Computed values

We ran DFT-r2SCAN on a neutral vacant S site (next to 1 Ni and 2 Ta) in a sheet of nickel tantalum sulfide NiTa2S6 (27-atom cell) and found that its density of electronic states g(E) within roughly 0.4 eV on either side of the Fermi level is 0.225 states/eV per atom.

We ran r2SCAN+D3(BJ) on a Bi-for-vanadium substitution in hafnium vanadium oxide HfVO4 (#12) (1 in 6) and found that its computed energy of the lowest unoccupied state relative to the highest occupied state is 0.533 eV.

When a film with its surfaces parallel to the (101) planes of NbPd intermetallic (about 9 Å thick ({111} on the underlying cubic axes)) is calculated with DFT-PBEsol, the density of electronic states g(E) within roughly 0.2 eV on either side of the Fermi level is 0.993 states/eV per atom.

When a Li-for-Zn substitution (site 5 of 7) in MgHfZn11 intermetallic (#2) (1 in 22) is calculated with PET-OMat-S (machine-learned potential), the energy of substitution is -0.30 eV.

When a Sb-for-Se substitution in CdCu2S2Se2Si (#42) (1 in 8) is calculated with HISS (remark: doubtful), the computed largest spacing between adjacent energy levels near the Fermi level is 0.934 eV.

When a two-dimensional structure of ordered As2S1.5Te1.5 (#8) (1 layer) is calculated with HSE06@PBE (remark: doubtful), the electron affinity is 4.86 eV.

When a Co-for-Ni substitution (site 1 of 2) in Hf2Ni2Pd2Sb4Ti (#1) (1 in 6) is calculated with DFT-PBEsol, the energy of substitution is 0.18 eV.

We ran DFT-PBEsol on the calcium platinum phosphide CaPt3P (#107) and found that its density of electronic states g(E) within roughly 0.2 eV on either side of the Fermi level is 0.557 states/eV per atom, its arithmetic mean of the Voigt and Reuss shear moduli is 58.50 GPa, its aggregate Young's modulus Y (VRH) is 157.0 GPa, its single-crystal elastic constant C11 is 212.2 GPa, its single-crystal elastic constant C12 is 131.8 GPa and its single-crystal elastic constant C13 is 132.6 GPa.

We ran PET-MAD-S 1.6 (machine-learned potential) on Y3Cu4Ga4 intermetallic (#71) and found that its atomic volume is 17.8 A^3/atom.

When Sr3Ni3Ga4 intermetallic (#160) is calculated with DFT-PBEsol (remark: without LO-TO splitting), the highest-frequency Γ mode without LO–TO splitting is 289 cm⁻¹.

When δ′-NbN (P63/mmc) is calculated with LDA (VWN)+SOC, the density of electronic states g(E) within roughly 0.4 eV on either side of the Fermi level is 0.223 states/eV per atom.

When the (100) surface of TiAl6 (C2/m) (4.7 Å film) is calculated with DFT-PBEsol, the computed bandgap is 0.00 eV.

We ran mTASK on a N-for-S substitution (site 2 of 3) in NbS3Se5W3 (#6) (1 in 6) and found that its density of electronic states g(E) within roughly 0.4 eV on either side of the Fermi level is 0.254 states/eV per atom.

When a neutral vacant Sn site (site 2 of 2) in K3AuSn4 intermetallic (#59) (32-atom cell) is calculated with DFT-r2SCAN, the average outward displacement of the defect's nearest neighbors is 0.000 angstrom and the greatest distance moved by any host atom is 0.416 angstrom.

When Cr7Ge (Im-3m) (far pair) is calculated with DFT-r2SCAN (remark: doubtful), the density of electronic states g(E) within roughly 0.4 eV on either side of the Fermi level is 0.512 states/eV per atom, the spin polarization P close to the Fermi level is -44.91 %, the net spin magnetic moment per cell is 4.373 μB and the maximum local spin moment is 2.780 μB.

We ran DFT-HSE06 on the (10-10) facet of cobalt palladium antimonide CoPdSb2 (#164) (13.7 Å film) (remark: doubtful: it includes the strain energy of another functional's geometry) and found that its surface energy per unit area is 0.94 J/m^2.

When a Pb-for-Mo substitution in gamma-CMo (1 in 18) is calculated with DFT-r2SCAN, the energy of substitution is 7.26 eV.

We ran DFT-HSE06 on the (100) facet of Pt6Ni2Al intermetallic (#12) (8.1 Å film) and found that its computed bandgap is 0.00 eV.

We ran PET-OMAD-S (machine-learned potential) on CIn5NP3 (#8) and found that its maximum zone-centre vibrational frequency of the computational cell is 508.8 cm⁻¹.

When the (110) facet of ScZrRuFe intermetallic (#216) (4.5 Å film) is calculated with DFT-HSE06, the total magnetic moment per atom is 0.47 Bohr magnetons per atom.

We ran DFT (LDA) on a neutral vacant Sn site (site 3 of 6) in ordered Sn0.5Ge0.25Si0.25 (#6) (24-atom cell, from the pure elements) (remark: doubtful: it includes the strain energy of another functional's geometry) and found that its defect formation energy is 2.25 eV.

When the (10-10) facet of BaCu2Al intermetallic (#166) (3.7 Å film) is calculated with HSEsol, the computed bandgap is 0.00 eV.

When Cm3CdO4 (#166) is calculated with DFT-PBEsol (remark: doubtful), the density of electronic states g(E) within roughly 0.4 eV on either side of the Fermi level is 0.567 states/eV per atom.

We ran DFT-PBEsol on a neutral vacant O site (next to 1 Ge and 2 Pd) in a sheet of GeO6Pd2 (27-atom cell) (remark: doubtful) and found that its electron affinity is 6.38 eV.